compound  case  theory  remark  result
Si–Si oxidation by HO2⁻(aq) in silicon modeled as the SiH2(OH)-Si(OH)3 cluster  3 additional explicit water molecules, 1 M etchant, stepwise oxidation  LC-ωPBE-D3(BJ)/SMD//B3LYP-D4  this method missed its lab check  Gibbs energy change ΔG for forming the prereaction complex from the separated reactants at 25 °C -17.4 kJ/mol; activation free energy ΔG‡ from the isolated reactants to TS1 at 25 °C (H transfer with formation of the Si-O bond) 7.0 kJ/mol; Gibbs free energy of the intermediate (adduct) relative to the separated reactants at 25 °C -8.2 kJ/mol; Gibbs free energy of TS2 (Si–O formation, Si–Si and O–O cleavage, H transfer) relative to the separated reactants at 25 °C 36.5 kJ/mol; ΔG of the product complex vs. separated reactants (25 °C) -585.7 kJ/mol
lone antimony adatom on suspended monolayer 1H-WS2 with a tungsten monovacancy  -  RPBE on r2SCAN+rVV10 geometries  not checked against measurements; assumes that the spin changes freely; leaving the opening costs more  through-sheet diffusion barrier from the deepest site 2.27 eV